Simulation summary

Task: estimate the PET-OMAD-S (machine-learned potential) result for MgSc2Au (Fm-3m).
Answer: cell volume per atom 19.8 Å³/atom

Q: What does rigid-ion Morse (force field) give for ordered Mg2Sn0.5Si0.5O4 (P3m1) (remark: without LO-TO splitting)?
A: The ω_max(Γ) is 888 1/cm.